TaGdCa2O6 (Pc); r2SCAN; volume per atom: 13.2 Å³ per atom
CdBaRb2As2 (Pmc21); r2SCAN+rVV10; volume per atom: 31.8 Å³ per atom
InGeS3 (C2/m); r2SCAN+rVV10; volume per atom: 22.6 Å³ per atom
Ni5CoSc6 (Cmmm); r2SCAN; volume per atom: 15.6 Å³ per atom
VLi2Rb3F8 (P-3m1); r2SCAN+U; volume per atom: 15.7 Å³ per atom
Y4Te3Se (Cmmm); r2SCAN+rVV10; volume per atom: 27.7 Å³ per atom
UCeLi2S4 (P2/m); r2SCAN; volume per atom: 22.1 Å³ per atom
Pu2AsCl2 (P-3m1); r2SCAN+rVV10; volume per atom: 27.2 Å³ per atom
SrGa2SnO6 (R-3); r2SCAN; volume per atom: 13.9 Å³ per atom
CrMn2Tl2S6 (C2/m); r2SCAN; volume per atom: 21.8 Å³ per atom
BiReO4(OH)2 (P1); r2SCAN; volume per atom: 11.8 Å³ per atom
Au3K2Cs (P4/mmm); r2SCAN; volume per atom: 32.8 Å³ per atom